| crystal | system | method | remark | result |
|---|---|---|---|---|
| gaseous LaBr | name: lanthanum monobromide | ωB97M-V without VV10//ωB97X-D3(BJ) | a ground state's spin is unsure; spin-contaminated | permanent dipole moment (PDM) 3.92 D |
| gaseous GeH2(OMe2) | - | PBE0-D3(BJ) | - | dipole moment of the molecule, μ 3.90 D; HOMO energy, E_HOMO -5.87 eV; computed frontier orbital energy gap 5.11 eV; E_ZPVE 250.5 kJ mol⁻¹; standard molar entropy at 298 K 351 J/(mol K); harmonic frequency of the strongest IR band 1878 cm⁻¹ |
| an isolated pair of neutral He and Fe atoms | lowest electronic state found, positive if the Fe end is positive | scalar-relativistic r2SCAN | - | dipole moment at a separation of 1.2 Å -0.96 D; dipole moment at a separation of 1.3 Å -2.41 D; dipole moment at a separation of 1.4 Å -2.32 D; dipole moment at a separation of 1.5 Å -2.21 D; dipole moment at a separation of 1.6 Å -2.08 D; dipole moment at a separation of 1.8 Å -2.00 D |
| gaseous MgFCl | - | PBE0-D3(BJ) | - | dipole moment of the molecule, μ 0.07 D; HOMO energy, E_HOMO -9.04 eV; computed frontier orbital energy gap 7.25 eV; E_ZPVE 8.8 kJ mol⁻¹; standard molar entropy at 298 K 265 J/(mol K); harmonic frequency of the strongest IR band 136 cm⁻¹ |
| two-atom system of uncharged O and Tc in free space | for the lowest state found, signed by the polarity of the technetium end | scalar-relativistic r2SCAN | - | dipole moment at a separation of 1 Å -2.71 D; dipole moment at a separation of 1.1 Å -1.91 D; dipole moment at a separation of 1.2 Å -1.05 D; dipole moment at a separation of 1.3 Å -0.18 D; dipole moment at a separation of 1.4 Å 0.51 D; dipole moment at a separation of 1.5 Å 1.61 D |
| two-atom system of uncharged Be and Kr in free space | for the lowest state found, signed by the polarity of the krypton end | scalar-relativistic r2SCAN | - | dipole moment at a separation of 0.8 Å 4.17 D; dipole moment at a separation of 0.9 Å 5.23 D; dipole moment at a separation of 1 Å 5.75 D; dipole moment at a separation of 1.1 Å 6.02 D; dipole moment at a separation of 1.2 Å 6.20 D; dipole moment at a separation of 1.3 Å 6.32 D |
| gaseous GaH2Ph | - | PBE0-D3(BJ) | - | dipole moment of the molecule, μ 1.04 D; HOMO energy, E_HOMO -7.42 eV; computed frontier orbital energy gap 5.70 eV; E_ZPVE 273.0 kJ mol⁻¹; standard molar entropy at 298 K 346 J/(mol K); harmonic frequency of the strongest IR band 1975 cm⁻¹ |
| gaseous MoO(SiF3)F3 | - | ωB97X-D3(BJ) | - | electric dipole magnitude 1.02 D |
| gaseous SiF3(O2CH) | - | PBE0-D3(BJ) | - | dipole moment of the molecule, μ 2.10 D; HOMO energy, E_HOMO -9.29 eV; computed frontier orbital energy gap 8.20 eV; E_ZPVE 89.6 kJ mol⁻¹; standard molar entropy at 298 K 356 J/(mol K); harmonic frequency of the strongest IR band 1197 cm⁻¹ |
| two-atom system of uncharged Al and Ta in free space | for the lowest state found, signed by the polarity of the tantalum end | scalar-relativistic r2SCAN | - | dipole moment at a separation of 0.25 Å 1.28 D; dipole moment at a separation of 0.3 Å -0.05 D; dipole moment at a separation of 0.35 Å -0.60 D; dipole moment at a separation of 0.4 Å -1.35 D; dipole moment at a separation of 0.45 Å 1.62 D; dipole moment at a separation of 0.5 Å 1.61 D |
| gaseous Sn(tBu)2(C5H4NSe)2 (C5H4NSe has SMILES [Se-]c1ccccn1) | from the crystal with space group C2, 1 formula unit per primitive cell | rev-vdW-DF2 | - | magnitude of the molecular dipole 4.04 D; harmonic wavenumber of the lowest-frequency vibrational mode 27 cm⁻¹; average Sn–Se bond length 2.671 Å; average Sn–C bond length 2.265 Å |
| gaseous ReCp(CO)2(CNMe) | CNMe: methyl isocyanide | PBE0-D3(BJ) | - | dipole moment of the molecule, μ 4.82 D; HOMO energy, E_HOMO -5.91 eV; computed frontier orbital energy gap 5.54 eV; E_ZPVE 393.6 kJ mol⁻¹; standard molar entropy at 298 K 505 J/(mol K); harmonic frequency of the strongest IR band 2246 cm⁻¹ |
| gaseous InMe2(O2CH) | name: (formato)dimethylindium | ωB97M-V without VV10//ωB97X-D3(BJ) | - | permanent dipole moment (PDM) 1.38 D |
| gaseous Al(iPr-amd)Cl2 | iPr-amd: N,N'-diisopropylacetamidinate | PBE0-D3(BJ) | - | static dipole moment 6.37 D; HOMO eigenvalue -6.74 eV; computed HOMO-LUMO gap (E_LUMO − E_HOMO) 6.19 eV; zero-point energy, E_ZPE 653.4 kJ mol⁻¹; standard molar entropy at 298 K 555 J/(mol K) |
| an isolated pair of neutral Sb and W atoms | lowest electronic state found, positive if the W end is positive | scalar-relativistic r2SCAN | - | dipole moment at a separation of 0.4 Å 1.40 D; dipole moment at a separation of 0.45 Å 3.28 D; dipole moment at a separation of 0.5 Å 0.91 D; dipole moment at a separation of 0.6 Å 2.58 D; dipole moment at a separation of 0.7 Å 1.51 D; dipole moment at a separation of 0.8 Å 1.10 D |
| gaseous BEt | - | PBE0-D3(BJ) | - | dipole moment of the molecule, μ 3.06 D; HOMO energy, E_HOMO -6.04 eV; computed frontier orbital energy gap 4.55 eV; E_ZPVE 169.0 kJ mol⁻¹; standard molar entropy at 298 K 271 J/(mol K); harmonic frequency of the strongest IR band 1296 cm⁻¹ |
| gaseous CoCp(CO)2 | name: dicarbonyl(cyclopentadienyl)cobalt | ωB97M-V without VV10//ωB97X-D3(BJ) | - | permanent dipole moment (PDM) 2.07 D |
| two-atom system of uncharged Au and Pb in free space | for the lowest state found, signed by the polarity of the lead end | scalar-relativistic r2SCAN | - | dipole moment at a separation of 0.45 Å -0.38 D; dipole moment at a separation of 0.5 Å 0.77 D; dipole moment at a separation of 0.6 Å 1.43 D; dipole moment at a separation of 0.7 Å 1.54 D; dipole moment at a separation of 0.8 Å 1.62 D; dipole moment at a separation of 0.9 Å 1.62 D |
| gaseous Mo(NtBu)2Cl | name: bis(tert-butylimido)chloromolybdenum | ωB97M-V without VV10//ωB97X-D3(BJ) | - | permanent dipole moment (PDM) 3.76 D |
| gaseous cyclo[CH2CH2CH2CH2CH2CH2] | - | PBE0-D3(BJ) | - | static dipole moment 0.00 D; HOMO eigenvalue -8.30 eV; computed HOMO-LUMO gap (E_LUMO − E_HOMO) 8.17 eV; zero-point energy, E_ZPE 447.7 kJ mol⁻¹; standard molar entropy at 298 K 297 J/(mol K) |
| gaseous [Li(NEt2)]2 | - | PBE0-D3(BJ) | - | dipole moment of the molecule, μ 0.33 D; HOMO energy, E_HOMO -4.98 eV; computed frontier orbital energy gap 4.43 eV; E_ZPVE 728.0 kJ mol⁻¹; standard molar entropy at 298 K 538 J/(mol K); harmonic frequency of the strongest IR band 2896 cm⁻¹ |
| gaseous RuOF | name: fluorooxoruthenium | ωB97M-V without VV10//ωB97X-D3(BJ) | a ground state's spin is unsure | permanent dipole moment (PDM) 0.81 D |
| gaseous ZrCp2H2 | - | PBE0-D3(BJ) | - | dipole moment of the molecule, μ 1.83 D; HOMO energy, E_HOMO -7.02 eV; computed frontier orbital energy gap 5.50 eV; E_ZPVE 477.0 kJ mol⁻¹; standard molar entropy at 298 K 408 J/(mol K); harmonic frequency of the strongest IR band 819 cm⁻¹ |
| gaseous Cu(C2H4) | name: (ethylene)copper | ωB97M-V without VV10//ωB97X-D3(BJ) | - | permanent dipole moment (PDM) 2.89 D |
| gaseous ZrCl2(OEt) | name: dichloro(ethoxo)zirconium | ωB97M-V without VV10//ωB97X-D3(BJ) | - | permanent dipole moment (PDM) 3.59 D |
| an isolated pair of neutral V and Re atoms | lowest electronic state found, positive if the Re end is positive | scalar-relativistic r2SCAN | - | dipole moment at a separation of 0.7 Å -2.08 D; dipole moment at a separation of 0.8 Å -2.49 D; dipole moment at a separation of 0.9 Å -2.61 D; dipole moment at a separation of 1 Å -2.84 D; dipole moment at a separation of 1.1 Å -2.99 D; dipole moment at a separation of 1.2 Å -3.02 D |
| an isolated pair of neutral Ru and In atoms | lowest electronic state found, positive if the In end is positive | scalar-relativistic r2SCAN | - | dipole moment at a separation of 2.4 Å -0.74 D |
| gaseous RhH(CH2CHCH2)I(CO)2 | - | ωB97X-D3(BJ) | - | electric dipole magnitude 5.36 D |
| gaseous GaCpMe | name: (cyclopentadienyl)(methyl)gallium | ωB97M-V without VV10//ωB97X-D3(BJ) | - | permanent dipole moment (PDM) 0.85 D |
| gaseous Fe(C7H16N3)2(tmeda) (C7H16N3 has SMILES CC(C)[N-]N=NC(C)(C)C) | from the crystal with space group C2/c, 2 formula units per primitive cell | rev-vdW-DF2 | - | magnitude of the molecular dipole 5.23 D; average Fe–N bond length 2.189 Å |
| gaseous InF3(NHMe2) | name: (dimethylamine)trifluoroindium | ωB97M-V without VV10//ωB97X-D3(BJ) | - | permanent dipole moment (PDM) 6.49 D |
| two-atom system of uncharged Pd and W in free space | for the lowest state found, signed by the polarity of the tungsten end | scalar-relativistic r2SCAN | - | dipole moment at a separation of 0.4 Å 0.39 D; dipole moment at a separation of 0.45 Å 0.66 D; dipole moment at a separation of 0.5 Å 1.03 D; dipole moment at a separation of 0.6 Å 0.31 D; dipole moment at a separation of 0.7 Å -0.45 D; dipole moment at a separation of 0.8 Å 2.15 D |